DFT results

With DFT-r2SCAN, we obtain for In<sub>4</sub>Ti<sub>2</sub>N(0001) surface (No. 164) a work function of 3.90 eV.

With RPBE, we obtain for L21 AlFeCo<sub>2</sub>(210) surface a work function of 4.18 eV.

Calculations on BiSn<sub>2</sub>In(102) surface (No. 59) with r2SCAN+rVV10 yield a work function of 4.12 eV.

Calculations on Ga<sub>3</sub>Fe<sub>2</sub>Mn(100) surface (No. 65) with DFT-r2SCAN yield a work function of 4.61 eV.

With DFT-r2SCAN, we obtain for Pd<sub>8</sub>Te(301) surface (No. 139) a work function of 5.01 eV.

With r2SCAN+rVV10, we obtain for SnLa<sub>3</sub>(211) surface (No. 221) a work function of 2.97 eV.

With DFT-r2SCAN, we obtain for Cu<sub>3</sub>Mg(012) surface (No. 59) a work function of 3.91 eV.

With DFT-r2SCAN, we obtain for PtMg<sub>2</sub>Ge<sub>2</sub>(20-1) surface (No. 12) a work function of 3.69 eV.

With DFT-r2SCAN, we obtain for the (112) surface of HfVSi (P4/nmm) a work function of 3.97 eV.

Calculations on the (3-2-12) surface of Zr3Pd4 (R-3) with r2SCAN+rVV10 yield a work function of 4.12 eV.

Calculations on Zr<sub>2</sub>Hf<sub>5</sub>N<sub>2</sub>(31-1) surface (No. 12) with DFT-PBEsol yield a work function of 4.24 eV.

With DFT-r2SCAN, we obtain for the (010) surface of Th3Si2S (Immm) a work function of 3.20 eV.

Calculations on OsGd<sub>2</sub>(20-1) surface (No. 11) with r2SCAN+rVV10 yield a work function of 2.97 eV.

Calculations on the (123) surface of Ta6Mo5Ni (Immm) (no spin) with DFT-r2SCAN yield a work function of 4.61 eV.

Calculations on the (310) surface of kravtsovite (Ag<sub>2</sub>PdS) with DFT-r2SCAN yield a work function of 4.50 eV.

Calculations on Ga<sub>12</sub>NiPr<sub>2</sub>(001) surface (No. 125) (spin-restricted) with DFT-r2SCAN yield a work function of 4.66 eV.